HSE06 ΔSCF on r²SCAN+rVV10 geometries predicts that an N atom (bonded to 2 C and Si) of intact adsorbed SiMe2(NMe2)2 on dehydrated a-SiO2 surface carrying free OH groups (1.4 per nm²) alongside strained, exposed Si atoms (adsorbate coverage of 0.69 per nm²) (remark: not checked against measurements; one small patch, and a learned potential made the glass; the surface is metastable, as it has a lower form) has a core-level N 1s binding-energy shift (relative to N bonded to 2 C and Si in gaseous SiMe2(NMe2)2) of 1.39 eV. RPBE//r²SCAN+rVV10 predicts that the etch step *WI2 + *I → WI3(g) (the W is an adatom, and takes I from the terrace) on W(110) with 0.9 I/nm² on the terrace (cell area 1.13 nm²) (remark: not checked against measurements; other bonds change too; the open-shell product is less sure) has an overall barrier (largest rise from any state to a later one, desorption included) of 5.37 eV. HSE06 on r²SCAN geometries predicts that an O atom (bonded to 4 In; 4.00 Å from the defect) at interstitial H (charge -1; as H on metal; nearest metals In at 1.8 Å, In at 1.9 Å, Zn at 3.1 Å, In at 3.3 Å and Ga at 3.3 Å) in amorphous 4:1:1 indium-gallium-zinc oxide (remark: such values missed their lab check; a learned potential made the glass; usually not the lowest form at this charge) has a quadrupole coupling C_Q of ¹⁷O of -2.07 MHz. HSE06 on r²SCAN geometries gives an O atom (bonded to 2 Ga and 2 Zn; 3.07 Å from the defect) at an O vacancy holding two H (charge 0; as two H on metals; the missing O was bonded to 3 Zn; nearest metals Zn at 1.6 Å, Zn at 2.1 Å, Zn at 2.3 Å, Zn at 3.1 Å and In at 3.7 Å) in amorphous InGaZnO4 cooled from the melt at 270 K/ps (remark: such values missed their lab check; a learned potential made the glass) a quadrupole coupling C_Q of ¹⁷O of 3.73 MHz. optB88-vdW//rev-vdW-DF2 predicts that the reaction Al(C2H5)3Cl* + Cu* → Al(C2H5)2Cl* + Cu(C2H5)* on Al-terminated θ-CuAl2(001) (remark: the same calculation in rev-vdW-DF2 missed its lab check; the surface itself rearranges; the path may rise further; only an estimate, as no saddle converged) has an activation barrier from the separately adsorbed reactants of 0.46 eV. PBEsol on r²SCAN geometries predicts that slip by 1/2[1-10] on (111) in GaP [F-43m, #216] (shuffle-set slip, 2×10²⁰ valence-band holes per cubic centimeter) (remark: not checked against measurements) has a unstable stacking fault energy (also relaxed sideways) of 1260 mJ/m². r²SCAN predicts that an In atom (with a share of the trapped electrons; neighbours O at 2.10, 2.17, 2.19 and 2.23 Å; nearest metal In at 2.88 Å; 3.65 Å from the defect) at interstitial H (charge -1; as a hydroxyl; nearest metals Zn at 2.3 Å, Zn at 2.3 Å, Zn at 2.4 Å, Zn at 2.5 Å and Zn at 2.7 Å) in amorphous In-Zn oxide (In:Zn = 1:3) (remark: a learned potential made the glass; it may ionize in a larger cell; metals trap two of the electrons, and in HSE06 such forms are almost never as stable as charge +1; includes a lasting rearrangement of the glass) has a gain of s electrons in the atom's sphere (relative to the same atom without the defect) of 0.10. optB88-vdW//rev-vdW-DF2 predicts that the CH3CCHC/Ni(111) adsorption system (remark: the same calculation in rev-vdW-DF2 missed its lab check) has a formation energy (against CH4(g) and H2(g)) of 4.19 eV.